Simulation summary

InTi2F8 (Immm)
functional: r2SCAN+U
spin polarisation of current: 100 %

monoclinic TlCuPO4 (C2/c)
functional: r²SCAN
shear modulus: 16.5 GPa
Young's modulus: 41.9 GPa
Poisson ratio: 0.27
density: 5.76 g/cm³
hydrostatic bulk modulus: 23.9 GPa
universal anisotropy index: 2.3

K3LiPb2O6 (C2/m)
functional: r²SCAN
volume: 14.8 Å³/atom

tetragonal CaRh2Sn (P4/mmm)
functional: r²SCAN
field gradient Vzz (Sn): 8.96 ×10²¹ V/m²
field gradient's asymmetry (Sn): 0.00

trigonal Pd3CuAg2 (P-3m1)
functional: r²SCAN
colour CIELAB (L*): 81
colour CIELAB (a*): 0.00
colour CIELAB (b*): 3
colour CIELAB (C*): 3

CoIrSi (P4/nmm)
functional: r²SCAN
states at the Fermi level per eV per atom of its element (Co 3d): 1.21
states at the Fermi level per eV per atom of its element (Ir 5d): 0.49
states at the Fermi level per eV per atom of its element (Si 3p): 0.11

monoclinic Ni2MnTe3 (C2/m)
functional: r²SCAN
mean Bader basin volume (Ni): 14.1 Å³
mean Bader basin volume (Mn): 12.7 Å³
mean Bader basin volume (Te): 30.9 Å³

Hf2Pt9In (P4/mmm)
functional: r²SCAN
unscreened plasma energy of free electrons: 2.86 eV
least unscreened plasma energy over polarisations: 2.54 eV
lowest plasmon: 20.97 eV
sunlight absorbed by an opaque piece: 43 %
daylight through a 10 nm film: 11 %
width of hyperbolic range: 0.00 eV

tetragonal YMn2Si2C (P4/mmm)
functional: r²SCAN
absorption of a small sphere in water (400 to 700 nm): 16 μm²/μm³
absorption of a small sphere in water (700 to 1350 nm): 5.9 μm²/μm³

orthorhombic Mg3Au4Zn4 (Immm)
functional: r²SCAN
width of hyperbolic range: 0.00 eV
mean interband ε2 from 800 to 2500 nm: 60

C17H18OS2 (Iba2)
functional: r2SCAN+rVV10
mean Bader basin volume (C): 10.7 Å³
mean Bader basin volume (H): 6.9 Å³
mean Bader basin volume (O): 16.0 Å³
mean Bader basin volume (S): 25.7 Å³

monoclinic SrGeRuO5 (C2/c)
functional: HSE06
calculated band gap: 2.00 eV

triclinic ZnCoO(PO4) (P-1)
functional: r2SCAN+U shifted to the HSE06 gap
refractive index at 589 nm (at 37° from a): 1.93
refractive index at 589 nm (at 50° from b): 2.05
refractive index at 589 nm (along c): 2.60

tetragonal YScV2O8 (I-4m2)
functional: r²SCAN
bulk modulus: 149 GPa

tetragonal ErCuAs2 (P4/nmm)
functional: r²SCAN
interband ε2 (0.5 eV): 24
interband ε2 (0.75 eV): 20
interband ε2 (1 eV): 12
interband ε2 (1.25 eV): 11
interband ε2 (1.5 eV): 11
interband ε2 (2 eV): 12

keutschite (AgCu2AsS4)
functional: r²SCAN
elastic constant (C11): 97.5 GPa
elastic constant (C12): 66.2 GPa
elastic constant (C13): 62.9 GPa
elastic constant (C33): 89.1 GPa
elastic constant (C44): 31.3 GPa
elastic constant (C66): 41.2 GPa